{"compound": "Ga1 Sr2", "space_group": "I4/mmm", "method": "r2SCAN+rVV10", "field gradient Vzz (Sr) [×10²¹ V/m²]": 0.83, "field gradient's asymmetry (Sr)": 0.00, "quadrupole coupling size (Sr) [MHz]": 6.14, "highest NQR line (Sr) [MHz]": 1.02, "field gradient Vzz (Ga) [×10²¹ V/m²]": -2.01, "field gradient's asymmetry (Ga)": 0.00}
{"compound": "BaCe2ZnP4", "space_group": "Cmcm", "method": "r2SCAN+SOC", "valence spin splitting [meV]": 0.00, "valence spin splitting coefficient α [eV Å]": 0.00, "conduction spin splitting [meV]": 0.00, "conduction spin splitting coefficient α [eV Å]": 0.00}
{"compound": "SrVTeO6", "space_group": "P312", "method": "HSE06", "calculated band gap [eV]": 3.0}
{"compound": "KZnInCl4", "space_group": "P21/m", "method": "r2SCAN+rVV10", "elastic constant (C11) [GPa]": 25.2, "elastic constant (C12) [GPa]": 8.5, "elastic constant (C13) [GPa]": 14.6, "elastic constant (C22) [GPa]": 31.8, "elastic constant (C23) [GPa]": 9.6, "elastic constant (C33) [GPa]": 34.1}
{"compound": "O6 Sr1 Ta1 Te1", "space_group": "P-31c", "method": "HSE06", "calculated band gap [eV]": 0.0}
{"compound": "yttrium sulfate (Y2(SO4)3)", "space_group": "Pbcn", "method": "r2SCAN shifted to the HSE06 gap", "refractive index at 589 nm (along a)": 1.55, "refractive index at 589 nm (along b)": 1.56, "refractive index at 589 nm (along c)": 1.56}
{"compound": "Ce2 Na2 Se6 U1", "space_group": "C2/m", "method": "r2SCAN+rVV10", "mean electron mass [electron masses]": 11.00}
{"compound": "Na1 O4 Rb1 Te1", "space_group": "P63", "method": "r2SCAN", "electron density of states mass [m_e]": 0.62, "effective density of conduction states at 300 K [per cm³]": 1.2e+19, "distance to the next conduction band [eV]": 0.76, "hole mass [m_e]": 11, "hole density of states mass [m_e]": 18, "effective density of valence states at 300 K [per cm³]": 1.9e+21}
{"compound": "Gd4B3C4", "space_group": "P2/m", "method": "r2SCAN", "mean Bader charge (Gd) [e]": 1.73, "mean Bader charge (B) [e]": 0.79, "mean Bader charge (C) [e]": -2.32}
{"compound": "Co1 Hf3 Ni2", "space_group": "P4/mmm", "method": "r2SCAN", "sizes of spin moments (with spin-orbit coupling, Co) [μB]": 1.47, "net spin moment (with spin-orbit coupling) [μB per formula unit]": 1.13}
{"compound": "LaHBr2", "space_group": "P63/mmc", "method": "r2SCAN+rVV10", "shear modulus [GPa]": 16.0, "Young's modulus [GPa]": 39.8, "Poisson ratio": 0.24, "density [g/cm³]": 4.91, "hydrostatic bulk modulus [GPa]": 21.2, "universal anisotropy index": 3.5}
{"compound": "Ag1 Rh1 Sc2", "space_group": "P4/mmm", "method": "r2SCAN", "unscreened plasma energy of free electrons [eV]": 5.57, "least unscreened plasma energy over polarisations [eV]": 4.79, "lowest plasmon [eV]": 12.00, "plasmonic quality −ε1/ε2 at 633 nm": 0.41, "sunlight absorbed by an opaque piece [%]": 41, "daylight through a 10 nm film [%]": 50}
{"compound": "Fe1 Rh1 Si1 Ti1", "space_group": "F-43m", "method": "r2SCAN", "net moment [μB per atom]": 0.0}
{"compound": "Ca3 O12 Sr1 V4", "space_group": "Pm", "method": "r2SCAN+U", "distance to the next valence band of its spin [eV]": 0.01}
{"compound": "Cu2 F8 Na1 Pr1", "space_group": "I422", "method": "r2SCAN", "distance to the next valence band of its spin [eV]": 0.00}
{"compound": "Bi2 Dy1 Na3 Se6", "space_group": "C2/m", "method": "r2SCAN+rVV10", "mean electron mass [electron masses]": 0.49}
{"compound": "B1 La1 Pt1 Rh3", "space_group": "P6/mmm", "method": "r2SCAN", "plasma frequency [eV]": 3.74, "rms Fermi velocity [×10⁵ m/s]": 3.25, "resistivity times mean free path [×10⁻¹⁶ Ω m²]": 12.7, "lowest plasma frequency [eV]": 3.01, "highest plasma frequency [eV]": 4.89, "resistivity times mean free path along best axis [×10⁻¹⁶ Ω m²]": 7.65}
{"compound": "La4Al2O9", "space_group": "P21/c", "method": "r2SCAN+SOC", "valence spin splitting [meV]": 0.00, "valence spin splitting coefficient α [eV Å]": 0.00, "conduction spin splitting [meV]": 0.00, "conduction spin splitting coefficient α [eV Å]": 0.00}
{"compound": "Cr1 Rh4", "space_group": "I4/m", "method": "r2SCAN", "plasma frequency [eV]": 6.46, "rms Fermi velocity [×10⁵ m/s]": 5.00, "resistivity times mean free path [×10⁻¹⁶ Ω m²]": 6.42, "lowest plasma frequency [eV]": 6.39, "highest plasma frequency [eV]": 6.60, "resistivity times mean free path along best axis [×10⁻¹⁶ Ω m²]": 6.23}
{"compound": "ScRu4B4", "space_group": "I41/acd", "method": "r2SCAN", "plasma frequency [eV]": 2.02, "rms Fermi velocity [×10⁵ m/s]": 1.43, "resistivity times mean free path [×10⁻¹⁶ Ω m²]": 18.5, "lowest plasma frequency [eV]": 1.76, "highest plasma frequency [eV]": 2.14, "resistivity times mean free path along best axis [×10⁻¹⁶ Ω m²]": 16.8}
{"compound": "F1 O3 V2", "space_group": "Amm2", "method": "r2SCAN+U", "effective density of valence states at 300 K [per cm³]": 5.7e+19, "distance to the next valence band of its spin [eV]": 0.02, "distance to the valence top of the other spin [eV]": 1.86}
{"compound": "RbK2InSb2", "space_group": "Ibam", "method": "r2SCAN+rVV10", "energy of formation [eV per atom]": -0.5}
{"compound": "Ge2 La2 Sc1", "space_group": "Immm", "method": "r2SCAN", "plasma frequency [eV]": 1.81, "rms Fermi velocity [×10⁵ m/s]": 2.84, "resistivity times mean free path [×10⁻¹⁶ Ω m²]": 49.2, "lowest plasma frequency [eV]": 1.14, "highest plasma frequency [eV]": 2.58, "resistivity times mean free path along best axis [×10⁻¹⁶ Ω m²]": 29.6}
{"compound": "O1 P3 Sr3 Ta1", "space_group": "Pnma", "method": "r2SCAN+rVV10", "bulk over shear modulus": 2.04, "longitudinal sound speed [km/s]": 4.50, "transverse sound speed [km/s]": 2.45, "mean sound speed [km/s]": 2.73, "Debye temperature [K]": 274, "minimum lattice thermal conductivity [W/(m K)]": 0.59}
{"compound": "LaSnTe3", "space_group": "C2/m", "method": "r2SCAN shifted to the HSE06 gap+SOC", "refractive index at 589 nm (at 24° from a)": 4.26, "refractive index at 589 nm (along b)": 4.25, "refractive index at 589 nm (at 39° from c)": 5.10}
{"compound": "strontium thioaluminate (SrAl2S4)", "space_group": "I422", "method": "r2SCAN", "mean electron mass [electron masses]": 0.66}
{"compound": "Al1 Mg1 Os1 Ta1", "space_group": "F-43m", "method": "r2SCAN", "distance to the next valence band [eV]": 0.00}
{"compound": "Hf4 In1 Zr3", "space_group": "Immm", "method": "r2SCAN", "plasma frequency [eV]": 2.91, "rms Fermi velocity [×10⁵ m/s]": 2.79, "resistivity times mean free path [×10⁻¹⁶ Ω m²]": 17.4, "lowest plasma frequency [eV]": 2.50, "highest plasma frequency [eV]": 3.11, "resistivity times mean free path along best axis [×10⁻¹⁶ Ω m²]": 14.9}
{"compound": "TaW", "space_group": "P4/nmm", "method": "r2SCAN", "states at Fermi level with spin-orbit coupling [per eV per atom]": 0.66, "cohesive energy with spin-orbit coupling [eV/atom]": 7.64}
{"compound": "ZrNbFe4", "space_group": "F-43m", "method": "r2SCAN", "site moments (Zr) [μB]": -0.51, "site moments (Nb) [μB]": -0.82, "site moments (Fe) [μB]": 2.50}
{"compound": "Ba2 In2 Sr1", "space_group": "C2/m", "method": "r2SCAN", "colour CIELAB (L*)": 75, "colour CIELAB (a*)": 2, "colour CIELAB (b*)": 4, "colour CIELAB (C*)": 5}
{"compound": "Ba2 Fe3 La1 O9", "space_group": "P-3m1", "method": "r2SCAN+U", "distance to the next valence band of its spin [eV]": 0.00}